Calculated properties

Formula & Space group & Theory & Energy above the convex hull [meV per atom] & Crystal binding energy relative to isolated atoms [eV/atom] & Density [g/cm3] & experiment \\
\hline
As$_2$Ba$_3$O$_8$ & R$\bar{3}$m & r2SCAN & 0.0 & 5.18 & 5.57 & density 5.6 g/cm³ (trigonal) \\